| crystal | symmetry | theory | calculated Kane energy of the transition across the least direct gap [eV] | calculated height of the onset of absorption above the band gap [eV] | birefringence at 589 nm | refractive index at 589 nm |
|---|---|---|---|---|---|---|
| Cl1 Cr1 La1 O4 | C2/m, No. 12 | r²SCAN+U | 0.00 | 0.50 | 0.227 | 2.33 |